First-principles data

We ran DFT (r2SCAN) on Li4 Re1 S6 W1 [R$\bar{3}$, No. 148] (superlattice, 1/1 stacking) and found that its D(E) averaged from about 0.4 eV below to about 0.4 eV above E$_{F}$ is 0.479 states/eV per atom.